Simulation summary

Calculations on C8H18N2Se4 in C2/m (at the lattice parameters of C8H18N2S4) with rVV10 yield a mean electron mass of 1.41 m_e. Calculations on Pb4SrTe5 in R-3m with PET-MAD-S 1.6 (machine-learned potential) (remark: without LO-TO splitting) yield a top optical phonon of 146 cm-1. With MS-B86bl, we obtain for Cu3InS6 in Cmmm a density of states within about 0.2 eV of the Fermi level of 0.674 states/eV per atom. Calculations on La4PdPt3Si4 in P1 (P1 order) with PBEsol yield a density of states within about 0.4 eV of the Fermi level of 0.668 states/eV per atom and an energy relative to the C2 order of 0.175 meV/atom.